Simulation summary

Formula & Space group & Case & Theory & Remark & Result & experiment \\
\hline
monoclinic BaAuBiSe3 & P2_1/m, monoclinic & (001)-oriented surface, t_film = 9.1 Å & HSE06 hybrid DFT & - & ionization potential 5.6 eV & - \\
orthorhombic barium yttrium oxide & Cmcm, orthorhombic & fluorine on the oxygen site (next to 2 Y), 1 in every 16 substituted & r2SCAN meta-GGA & - & lattice parameter a 3.421 Å; lattice parameter b 11.32 Å; lattice parameter c 11.44 Å; ⟨d_NN⟩ (dopant site, 2-fold coordination) 2.340 Å; lattice volume change on a per-atom basis 0.054 % & - \\
Zr3Pd2Al & P4/mmm & (110) surface, 8.5 Å film & optB88-vdW & - & calculated bandgap 0.0 eV & - \\
ilmenite-type zinc metatitanate & R-3, rhombohedral & vanadium on the zinc site, doped with 25% vanadium & mBEEF & - & calculated width of the largest electronic gap close to E_F 2.657 eV; calculated highest occupied to lowest unoccupied eigenvalue gap 0.838 eV & undoped ZnTiO3 (R-3): band gap = 3.1 eV \\
monoclinic Y2AlCoIr2 & C2/m, monoclinic & - & r2SCAN meta-GGA & - & mean atomic volume 17 Å^3/atom & - \\
tetragonal W5RuIr4 & P4/mmm, tetragonal & - & SG4 & doubtful: it includes the strain energy of another functional's geometry & formation energy -0.2 eV/atom & - \\
monoclinic NbW2MoS8 & Pm, monoclinic & - & rVV10 & - & mean density of states in a window of roughly ±0.4 eV centred on E_F 0.309 states/eV per atom; G_H 35.88 GPa; Hill-averaged Young's modulus 89.35 GPa; polycrystalline Poisson's ratio ν (Hill average) 0.245 & - \\
rhombohedral GaAl5PAs5 & R3, rhombohedral & neutral arsenic vacancy (site 1 of 3), 24-atom simulation cell, with respect to the elemental phases & HSE06 hybrid DFT & doubtful: it includes the strain energy of another functional's geometry & energy of formation 4.6 eV & - \\
cubic CaMg2La & Fm-3m, cubic & neutral magnesium vacancy, calculated in a cell of 32 atoms & r2SCAN meta-GGA & - & mean density of states in a window of roughly ±0.4 eV centred on E_F 0.854 states/eV per atom & - \\
orthorhombic Ta2Ru3Pd3 & Pmmm, orthorhombic & silver on the palladium site (next to 2 Pd, 6 Ru and 4 Ta), 1 in every 12 substituted & r2SCAN meta-GGA & - & substitution energy 1.3 eV & - \\
cubic HfPd3 & Pm-3m, cubic & neutral antisite palladium on the hafnium sublattice, calculated in a cell of 32 atoms & r2SCAN+SOC & doubtful & mean density of states in a window of roughly ±0.4 eV centred on E_F 0.307 states/eV per atom & - \\
cubic HfPtNiZn & F-43m, cubic & neutral antisite platinum on the hafnium sublattice, calculated in a cell of 32 atoms & r2SCAN+SOC & - & mean density of states in a window of roughly ±0.4 eV centred on E_F 0.550 states/eV per atom & - \\
monoclinic Y2Sc4Al3InN10 & C2/m, monoclinic & - & DFT (PBEsol) & - & mean atomic volume 11 Å^3/atom & - \\
Ru4Co3NiAl8 & I4/mmm & - & r2SCAN meta-GGA & - & mean atomic volume 12 Å^3/atom & - \\
Ca3SnSe4 & - & (110) film, t_film ≈ 12 Å, surface ∥ parent {100}_cubic, outermost Ca → Zn & HSE06 hybrid DFT & - & electron affinity (EA) 5.0 eV & - \\
monoclinic HfZr2Ti3N6 & P2/m, monoclinic & neutral interstitial carbon atom, 24-atom simulation cell, with respect to the elemental phases & SevenNet-0 (machine-learned potential) & - & energy of formation 2.1 eV & - \\
monoclinic Na2HOBr & P2_1/m, monoclinic & neutral sodium vacancy (4-fold site), calculated in a cell of 30 atoms & DFT (PBEsol) & doubtful: the moment doesn't fit the electron count, so bands are partly filled on this k-mesh & total spin magnetic moment of the cell 0.667 μB; maximum site-projected spin moment 0.106 μB & - \\
tetragonal BaLaCo2O5 & P4/mmm, tetragonal & - & BEEF-vdW & - & mean density of states in a window of roughly ±0.4 eV centred on E_F 0.718 states/eV per atom; spin polarization near the Fermi level -56.16 %; maximum site-projected spin moment 2.257 μB & - \\
orthorhombic tantalum(V) oxide & Cmmm, orthorhombic & bismuth on the tantalum site, doped with 12.5% bismuth & HSE06 hybrid DFT & - & calculated width of the largest electronic gap close to E_F 2.818 eV; calculated highest occupied to lowest unoccupied eigenvalue gap 2.818 eV & undoped Ta2O5 (phase not stated): band gap = 4.2 eV (300 K) \\
monoclinic Ti2Si3Nb2C7 & Cm, monoclinic & tungsten on the niobium site (site 2 of 2), 1 in every 6 substituted & DFT (PBEsol) & - & mean density of states in a window of roughly ±0.4 eV centred on E_F 0.315 states/eV per atom & - \\
rhombohedral PtAuAg2 & R-3m, rhombohedral & (11-20)-oriented surface, t_film = 5.6 Å & TM & - & workfunction 4.5 eV & - \\
hexagonal Mg4IrPtAl2 & P-6m2, hexagonal & - & PET-OMat-S (machine-learned potential) & without LO-TO splitting & top zone-centre optical mode 342 cm-1 & - \\
monoclinic strontium tellurate & C2/c, monoclinic & (001)-oriented surface, t_film = 6.2 Å & r2SCAN meta-GGA & - & ionization potential 6.4 eV & - \\
rhombohedral Zr2Ni3Sn2 & R3m, rhombohedral & - & PET-OMat-S (machine-learned potential) & - & G_H 54.45 GPa; Hill-averaged Young's modulus 143.4 GPa; C11 207.1 GPa; C12 101.1 GPa; C13 88.08 GPa; C33 204.6 GPa & - \\
hexagonal manganese metal & P6_3/mmc, hexagonal & (0001)-oriented surface, t_film = 9.9 Å & HSE06 hybrid DFT & doubtful: it includes the strain energy of another functional's geometry & surface energy σ 3.1 J/m² & - \\
chalcopyrite AIS & - & - & r2SCAN meta-GGA & - & lattice parameter a 5.892 Å; lattice parameter c 11.33 Å; theoretical density 4.842 g/cm^3; average nearest-neighbor distance 2.500 Å; mean interatomic distance between indium and its 4 nearest neighbouring atoms 2.480 Å & a = 5.828, c = 11.19 Å (chalcopyrite, 298 K, low-temperature form), density = 4.97 g/cm³ (chalcopyrite) \\
RbGaP & C2/m & neutral P interstitial, 36-atom cell, from the pure elements & WC & doubtful: it includes the strain energy of another functional's geometry & energy of formation 1.3 eV & - \\
orthorhombic SrAg4Ge2 & Cmmm, orthorhombic & (100)-oriented surface, t_film = 6.6 Å & DFT (PBEsol) & - & surface energy σ 1.0 J/m² & - \\
PtCu3Zn4 & Pmma & neutral C interstitial, 32-atom cell & SG4 & - & mean density of states in a window of roughly ±0.4 eV centred on E_F 0.283 states/eV per atom & - \\
tetragonal Hg2SSe & I-42d, tetragonal & (110)-oriented surface, t_film = 8.5 Å & DFT (PBEsol) & - & ionization potential 5.4 eV & - \\
V2S & P4/nmm & sheet, 3 layers & HSE06+D3(BJ) & - & workfunction 4.3 eV & - \\
monoclinic Hf3VSe6Te2 & Pm, monoclinic & sheet, 1 ML & TASK & - & workfunction 5.7 eV & - \\